Simulation summary

r2SCAN run on YbAgSi (space group P-62m) finished: silver electric field gradient (Vzz) = 1.72 ×10²¹ V/m², Ag-site field-gradient asymmetry parameter = 0.52
r2SCAN run on YV6Sn6 (space group P6/mmm) finished: mean atomic volume = 18 A^3/atom
r²SCAN+SOC run on K3ZnB5O10 (space group P2_1/c) finished: spin-orbit-induced spin splitting in the valence band = 0.00 meV, k-linear spin-splitting coefficient of the valence band = 0.00 eV Å, spin splitting of the conduction band = 0.00 meV, k-linear conduction-band spin-splitting coefficient = 0.00 eV Å
r2SCAN run on VCrP2 (space group Pmc21) finished: ωp = 0.71 eV, √⟨v_F²⟩ = 2.20 ×10⁵ m/s, ρ0λ product = 229 ×10⁻¹⁶ Ω m², minimum plasma frequency = 0.62 eV, largest principal value of ωp = 0.86 eV, product of bulk resistivity and mean free path (ρ0λ) along the optimal axis = 168 ×10⁻¹⁶ Ω m²
r2SCAN run on Cs3KHg2F9 (space group P-3m1) finished: Hg–F nearest-neighbor distance = 2.19 Å, K–F nearest-neighbor distance = 2.51 Å, Cs–F nearest-neighbor distance = 3.20 Å
r²SCAN+U+rVV10 run on K2Mn3I8 (space group C2/m) finished: average QTAIM atomic volume of K = 22.5 Å3, average QTAIM atomic volume of Mn = 13.8 Å3, average QTAIM atomic volume of I = 49.0 Å3
r2SCAN run on HfCoB3 (space group Cmcm) finished: 450 nm reflectance = 47 %, 550 nm reflectance = 55 %, 633 nm reflectance = 54 %, 650 nm reflectance = 54 %
r²SCAN+rVV10 run on C12H19N3O2 (space group P-1) finished: mean net atomic charge of C from Bader analysis = 0.43 e, mean net atomic charge of H from Bader analysis = 0.06 e, mean net atomic charge of O from Bader analysis = -1.24 e, mean net atomic charge of N from Bader analysis = -1.27 e
r²SCAN+rVV10 run on Rb4SbBr (space group C2/c) finished: Br quadrupolar coupling magnitude = 3.38 MHz, highest ν_NQR(Br) = 1.76 MHz
r2SCAN run on Mg3Cu2 (space group R-3) finished: 450 nm reflectance = 84 %, 550 nm reflectance = 88 %, 633 nm reflectance = 89 %, 650 nm reflectance = 89 %
r2SCAN run on MnPt14Ga (space group Amm2) finished: average QTAIM atomic volume of Mn = 9.6 Å3, average QTAIM atomic volume of Pt = 16.0 Å3, average QTAIM atomic volume of Ga = 10.6 Å3
r2SCAN run on Cr2RhIr (space group Pmmm) finished: absolute local spin moment on Cr including SOC = 2.77 μ_B
r²SCAN+U run on CuFeCr2O7 (space group P1) finished: second-order elastic constant C44 = 48.6 GPa, second-order elastic constant C55 = 50.3 GPa, second-order elastic constant C66 = 51.4 GPa, second-order elastic constant C14 = 7.6 GPa, second-order elastic constant C15 = -12.3 GPa, second-order elastic constant C16 = 10.0 GPa
r2SCAN run on Sc6Os7Al16 (space group Fm-3m), 189Os Mössbauer spectrum finished: mean IS (rel. to Ir-189 source) = -0.52 mm/s
r²SCAN+rVV10 run on CuAlI2Cl2 (space group C2) finished: energy above the ground-state hull = 69 meV per atom, cohesive energy per atom = 3.23 eV/atom, D_calc = 3.75 g/cm^3, DFT+SOC formation energy = -0.982 eV/atom
r2SCAN run on EuRuO4 (space group Pbcn) finished: conduction-band density-of-states effective mass = 15 m_0, CB effective density of states at 300 K = 1.4e+21 cm^-3, CB1–CB2 separation within the CBM spin channel = 0.00 eV, hole mass = 7.3 m_0, valence-band density-of-states effective mass = 8.9 m_0, effective DOS Nv (T = 300 K) = 6.7e+20 cm^-3